Computed values

According to r2SCAN meta-GGA, LiB2O3 (P-1) has an atomic volume of 9.9 Å^3/atom.
At the r2SCAN+U+rVV10 level, tetragonal NaLaFeO4 (No. 129) shows an atomic volume of 12.7 Å^3/atom.